First-principles data

Al2O3 [R-3c], cleavage on the (10-14) plane, corundum-type structure, a cut that shares one atomic plane's atoms between the two sides, with O outermost on both sides | r2SCAN (remark: not checked against measurements; this cut was chosen for its relaxed work, and a flat one may break fewer bonds) | rigid work of separation (both faces together, unrelaxed): 6.86 J/m² | peak traction (in rigid separation): 46.4 GPa | opening at the peak traction: 0.49 Å | rigid work of separation per broken bond: 1.78 eV
trigonal HfS2 [P-3m1, No. 164], mode I cleavage on (10-10), 1T polytype, cleaved between atomic planes 1.05 Å apart, S-terminated on both sides | rev-vdW-DF2 on rescaled r2SCAN+rVV10 geometries (remark: not checked against measurements) | rigid work of separation (both faces together, unrelaxed): 2.14 J/m² | peak traction (in rigid separation, estimated at r2SCAN+rVV10's peak opening): 15.0 GPa
ZrSi2 [Cmcm], cleavage on the (010) plane, C49 structure, axes c < a < b, cut between atomic planes 1.53 Å apart, with Si outermost on both sides | RPBE on rescaled r2SCAN geometries (remark: not checked against measurements) | rigid work of separation (both faces together, unrelaxed): 3.38 J/m² | peak traction (in rigid separation, estimated at r2SCAN's peak opening): 26.5 GPa